Computed values

At the optB88-vdW level, Ta substituting for Hf (site 1 of 2) in Hf3Si3P8 (space group Imm2) (1 in 6) (remark: doubtful: it includes the strain energy of another functional's geometry) shows a ΔE_sub of 1.2 eV.
According to PBE+rVV10L, a (0 1 0)-oriented C54 TiGe₂ surface (space group Fddd) (6.5 Å thick layer) (remark: doubtful: it includes the strain energy of another functional's geometry) has a specific surface energy of 1.5 J m-2.
According to PBE0@PBE, a (1 1 1)-oriented surface of cubic diamond (C) (hydrogen-terminated film, 6.2 Å thick) has an E_vac − E_CBM of 0.5 eV.
According to GGA-PBEsol, the (0001) surface of MoSnSi (space group P3212) (7.0 Å film) has a specific surface energy of 1.5 J m-2.